- CrBr2 in No. 12, sheet, 4 layers: DFT-HSE06 (remark: not the ground state) highest spin magnetic moment among all atomic sites 3.798 μB
- Ag in No. 225, (1 1 0) surface, 5.7 Å film: SCC-DFTB (tight binding) N(E_F) 0.261 states/eV per atom
- FePt2Ni in No. 47: DFT-PBEsol (remark: without LO-TO splitting) highest optical phonon frequency at Γ 240 1/cm
- In6P4SbAs in No. 8: GFN1-xTB (tight binding) K_0 62 GPa
- Al2TaNbO8 in No. 8: DFT-PBE (remark: doubtful: it includes the strain energy of another functional's geometry) formation energy from the elements -2.63 eV/atom
- MnB2 in No. 191, substitutional Cr on the Mn site (Cr(Mn)), 1 in 8: revTPSS density of states within about 0.4 eV of the Fermi energy 0.250 states/eV per atom, spin polarization around the Fermi energy -13.54 %, total spin magnetic moment of the cell 0.350 μB, highest spin magnetic moment among all atomic sites 2.356 μB
- HgCdSTe in R3m, (11-20) surface, 4.4 Å film: DFT-PBE electron affinity χ 3.80 eV
- TiMo3N2 in No. 44, (0 1 0) surface, 8.4 Å film: DFT-r2SCAN work function Φ 3.86 eV